Computed values

compound  symmetry  system  theory  remark  result
the reaction RuO4* → RuO3* + O* on Ru(0001) precovered with 7.9 CO per nm²  -  1.02 nm² cell  RPBE//rev-vdW-DF2  a bond is so stretched that an adsorbate may be little more than its pieces; an adsorbed state may be short-lived; it may split as it lands; a ligand has nearly left the adsorbed molecule; the top lies below the separated reactants or products  activation barrier from the adsorbed reactant -0.09 eV
amorphous HfO2 with 6.7 OH/nm²  -  reaction O-H* + HfCl4 → O-HfCl3* + HCl at a full inhibitor layer of pyrrole (bound by pyrrole + OH* → C4H4N* + H2O; 3.3 per nm²), 1.19 nm² surface unit cell  rev-vdW-DF2//r²SCAN+rVV10  not checked against measurements; from a constrained structure, not a true saddle; one patch of a glass that a learned potential made; the true top may be higher  transition-state energy (relative to the separated reactants) 0.36 eV; activation barrier (from the adsorbed state) 1.16 eV; shift of the transition-state energy by the inhibitor (inhibited less uninhibited surface, each at its best site) 1.68 eV
(111) surface of silicon with every outermost atom terminated by a single hydrogen atom  -  etch step (*Si)3Si• + HCl(g) → (*Si)3SiCl + H(g) (the dangling bond taking Cl from HCl), 1.15 nm² supercell  HSE06-D3(BJ)//r²SCAN+rVV10 with a CCSD(T) cluster correction  this method missed its lab check on barriers; semilocal DFT tends to lower or remove radicals' barriers  activation barrier (from the adsorbed state) 0.96 eV; transition-state energy (relative to the separated reactants) 0.84 eV; reverse barrier (from the adsorbed products) 0.54 eV
the gas-phase reaction Co(MeCp)(cod) → Co(cod) + MeCp  -  cod: 1,5-cyclooctadiene  a collision-limit estimate on CCSD(T)//PBE0-D3(BJ)  not checked against measurements; the program warned about an electronic state  log10 of an upper bound on the high-pressure rate constant in s⁻¹ (200 °C) -32.1; log10 of an upper bound on the high-pressure rate constant in s⁻¹ (300 °C) -22.8; log10 of an upper bound on the high-pressure rate constant in s⁻¹ (400 °C) -16.2
Mo2N  No. 141  -  r²SCAN  not checked against measurements  bulk ballistic conductance per area at 300 K (along [001]) 0.853 ×10¹⁵ S/m²
α-quartz SiO2  -  Si vacancy, charge -1, spin 1/2, about C1 symmetry, nucleus: O with 2 Si at 1.60 to 1.78 Å, part of the defect, 3.0 Å from the atom with the most spin  HSE  this charge is never the stable one  isotropic ¹⁷O hyperfine coupling a 0.17 MHz; axial ¹⁷O hyperfine coupling b (A∥ = a + 2b) -0.36 MHz; quadrupole coupling eQVzz/h of ¹⁷O -7.09 MHz; field-gradient asymmetry η 0.25; net spin on the atom (in its Voronoi cell) 0.000 electrons
θ-Al2O3  No. 12  Al vacancy, charge -1, spin 1, on the Al site with 4 O at a mean 1.77 Å, about C2h symmetry, nucleus: Al with 4 O at 1.75 to 1.80 Å, 4.33 Å from the atom with the most spin, mean of 4 alike  r²SCAN on HSE06 geometries  the isotropic part lacks core polarization  isotropic ²⁷Al hyperfine coupling a 0.34 MHz; axial ²⁷Al hyperfine coupling b (A∥ = a + 2b) 0.15 MHz
Mo  No. 229  Ga on Mo's site at the 1/2⟨111⟩ screw dislocation, Burgers vector b = 1/2⟨111⟩, ξ = ⟨111⟩, linear defect density of 1 per 8.1 Å  GGA-PBEsol  the same calculation in r2SCAN missed its lab check in other metals  binding energy to the dislocation (positive if they attract) 0.53 eV
adsorbate-free TiN(100)  -  reaction MoO2Cl2 → MoO2Cl* + Cl* (dissociative adsorption), surface cell area 1.16 nm²  r²SCAN+rVV10  -  zero-point correction to the activation barrier (from the adsorbed state) 0.00 eV; zero-point correction to the transition-state energy (relative to the separated reactants) 0.03 eV; zero-point correction to the adsorption energy before reaction 0.04 eV; zero-point correction to the reaction energy (from the separated reactants to the product) 0.04 eV
ZnInGaO4  No. 160  Be-for-In substitution  HSE  the host's gap may be too narrow; not checked against measurements  transition level above valence band (+1/-1) 1.08 eV; transition level below conduction band (+1/-1) 1.96 eV
aqueous equilibrium [NbO(OH)4(H2O)]⁻ + C2H5NO2 ⇌ [NbO(C2H4NO2)(OH)3]⁻ + 2 H2O  -  ligand, in any protonation state: glycinate  LC-ωPBE-D3(BJ)/SMD//B3LYP-D4 with no outer waters  not checked against measurements, and ωB97M-V/SMD's mean absolute error on binding constants is 8.1 log units  log10 of the equilibrium constant at 25 °C 7.0
gaseous RuHCl2⁺  -  triplet, cation of: dichlorohydridoruthenium  ωB97M-V//ωB97X-D3(BJ)  -  electronic energy of the quintet relative to the triplet 0.33 eV
substitutional nitrogen impurity (N_O) in an amorphous oxide of In and Ga in the atomic ratio 1:1  -  O site, originally CN = 3 with r(O–Ga) = 1.84, 1.85 Å and r(O–In) = 2.18 Å  r²SCAN  a learned potential made the glass; not checked against measurements, and a related check on crystals missed; a single hole may be bound too weakly; one site in one model  transition level below conduction band (+1/0) 1.50 eV; transition level below conduction band (0/-1) 0.75 eV; transition level above valence band (+1/0) 0.03 eV; transition level above valence band (0/-1) 0.79 eV
amorphous Si2N2O surface with 1.7 NH2/nm², 3.4 OH/nm² and 3.4 NH/nm²  -  etch step (*NH)2(*O)SiF + HF(g) + H2O(g) → (*NH)(*O)SiF2 + *NH2 + H2O(g) (HF breaking the Si-N back bond, with H2O as the proton's relay), Si site with initial bond lengths Si–F 1.59 Å, Si–O 1.64 Å, Si–N 1.69 and 1.71 Å, 1.71 Å bond cleaved, 1.18 nm² cell  RPBE//r²SCAN+rVV10  not checked against measurements; one patch of a glass that a learned potential made; one site of one small amorphous model; the surface is metastable, as it has a lower form  co-adsorption energy of both molecules before reaction (negative if bound) -0.45 eV
a-SiCN:H (39 at.% H, Si36N22C28H54)  -  reaction Si-H + H2O → Si-OH + H2 of one molecule with one Si-H bond, single representative site, d(Si–H) = 1.49 Å, attacked Si coordination: 1 H + 3 C, leaving H coordination: 1 Si  transition-state theory on r²SCAN+rVV10  not checked against measurements; the glass is a bond-switching model; no tunnelling or back reaction  log10 of the prefactor in s⁻¹ (including the zero-point term, 900 °C) 12.6
gas-phase dissociative electron attachment e⁻ + SnHEt3 → SnHEt2 + C2H5⁻  -  -  B2GP-PLYP-D3(BJ)//ωB97X-D3(BJ)  not checked against measurements  thermochemical threshold energy at 0 K 3.06 eV
a single Rh adatom at a close-packed step of Cu(100)  -  -  RPBE  the adatom is metastable, as it's lower once it enters or rearranges the surface  energy at the step's foot relative to the terrace -0.445 eV
the gas-phase reaction ZrCl3(NMe2) → ZrCl2(NMe2) + Cl  -  -  PBE0-D3(BJ)  -  Zr-Cl distance to the leaving ligand in the reactant 2.353 Å; total Wiberg-Mayer bond order to the leaving ligand 0.95; relaxed force constant of the bond that breaks 220 N/m; Bader charge on the leaving ligand in the reactant -0.65 e; electronic dissociation energy to unrelaxed fragments 515 kJ/mol
HfZrO4  Pc  vacancy of O next to interstitial H, polar orthorhombic phase, Hf and Zr in alternate (001) planes, charge +1, on the O site with 2 Hf at 2.04 to 2.14 Å and 1 Zr at 2.17 Å  r²SCAN  the H fills the vacancy  Bader charge of O (mean over 2 atoms 4.2 Å from the defect's centre) -1.33 e; Bader charge of O (one atom 4.3 Å from the defect's centre) -1.33 e
a-HfO2/a-Al2O3 interface with a nearby oxygen vacancy  -  0.9 Å into the amorphous Al2O3 from interface 1, total charge 0, reaction: the O vacancy + H2 → 2 H on its cations  HSE  one path at one site in one model; the products have a lower arrangement; not checked against measurements  energy of the final state relative to the neutral site alone and H2 in the gas -0.29 eV
gas-phase dissociative electron attachment e⁻ + TiF4(OMe2) → TiF3(OMe2)⁻ (as loosely held pieces) + F  -  -  r²SCAN-D4//ωB97X-D3(BJ)  not checked against measurements; a ground state's spin is unsure  thermochemical threshold energy at 0 K 5.57 eV
AlEt3 adsorbed on bare monoclinic ZrO2(-111)  -  molecular adsorption, coverage 0.75 nm⁻²  HSE06-D3//r²SCAN+rVV10  not checked against measurements; counts from the monomer, though the vapour can be largely dimers  adsorption energy (negative if bound) -2.82 eV
gas-phase dissociative ionization e⁻ + TiCp(NH2)2 → Ti(NH2)2⁺ + Cp + 2 e⁻  -  -  PBE0-D3(BJ)//ωB97X-D3(BJ)  not checked against measurements  thermochemical threshold energy at 0 K 10.48 eV
gas-phase reaction WMe5 → WMe4 + Me  -  -  CCSD(T)//PBE0-D3(BJ)  -  bond dissociation enthalpy at 298 K 176.5 kJ/mol
Al  No. 225  Pb on Al's site at the coherent twin boundary on (111)  r²SCAN (VASP)  not checked against measurements  segregation energy (on the site nearest the fault plane, negative if bound) -0.118 eV
La3Ir2  No. 148  after r2SCAN structural relaxation  HSE06 + Boltzmann transport with a constant mean free path  not checked against measurements; the structure isn't fully relaxed  transverse orbital magnetoresistance Δρ/ρ (averaged over three axes, with field times mean free path at 100 T nm) 5.4 %; transverse orbital magnetoresistance Δρ/ρ (averaged over three axes, with field times mean free path at 1000 T nm) 110 %; longitudinal orbital magnetoresistance Δρ/ρ (averaged over three axes, with field times mean free path at 100 T nm) 3.4 %; longitudinal orbital magnetoresistance Δρ/ρ (averaged over three axes, with field times mean free path at 1000 T nm) 62 %
TiSi2  Fddd  interstitial Ti, with a the shortest axis and c the longest  RPBE + transition-state theory with r²SCAN vibrations  the same calculation in r2SCAN missed its lab check on diffusion in compounds  log10 of the defect's own diffusion coefficient in cm²/s at 300 °C (along b) -9.3
surface-bound (CH3)3CNH on silicon-terminated Mo5Si3(110)  -  -  r²SCAN+rVV10//rev-vdW-DF2  the same calculation in rev-vdW-DF2 missed its lab check  formation energy (against CH4(g), NH3(g) and H2(g)) 1.52 eV
wz-Al0.75Sc0.25N with a cation-site In concentration of 8.33%  -  zero pressure, one Al32Sc12In4N48 SQS, single-domain state  DFT-LDA  not checked against measurements  elastic constant C11 310 GPa; elastic constant C12 149 GPa; elastic constant C13 132 GPa; elastic constant C33 238 GPa; elastic constant C44 93 GPa
gas-phase dissociative electron attachment e⁻ + GeMe3F → GeMe3 + F⁻  -  -  ωB97M-V//ωB97X-D3(BJ)  not checked against measurements  thermochemical threshold energy at 0 K 2.43 eV
amorphous Si3N4 surface with 4.3 NH2 nm⁻² and 4.3 NH nm⁻²  -  reaction [C5H7O2]* + HfCl4 → Cl* + [C5H7O2]HfCl3 at a full inhibitor layer of acetylacetone (enol) (bound by Hacac + NH2* → C5H7O2* + NH3; 3.4 per nm²), 1.16 nm² surface unit cell  r²SCAN+rVV10  one patch of a glass that a learned potential made; the slab has a lower form  reacting Hf-O distance at the transition state 2.28 Å; reacting Cl-Si distance at the transition state 2.40 Å; reacting Hf-Cl distance at the transition state 2.57 Å; reacting O-Si distance at the transition state 2.25 Å
Al-substituted Si site in an a-SiO2 stack with Ru(0001) electrodes on both sides and 1.1 more O per square nanometre  -  distance to the outermost electrode plane 8.4 Å, interface 1, in am-SiO2, coordination 4 O, sheet density 10.5×10¹³ cm⁻²  LAK  one site in one model  charge state at the electrode's Fermi level -1 e; number of Bader electrons that the electrode gains from the defect -0.55; Bader charge of the Al atom 2.60 e